Crystal; System; Functional; Remark; Activation energy from the adsorbed state [eV]; ΔETS vs. isolated reactants [eV]; Reverse activation energy [eV]; Overall energy barrier (largest rise from any state to a later one) [eV]
hydrogen-passivated Si(100)-2×1 surface with one hydrogen atom on each dimer atom; "etch step (*Si)2(*SiH)SnH + HCl(g) → (*Si)2SnHCl + *SiH2 (HCl breaking the Sn-Si dimer bond; Sn in place of the reacting Si atom), 1.18 nm² slab model"; r²SCAN+rVV10; this method missed its lab check on barriers; 1.16; 1.02; 1.66; 1.16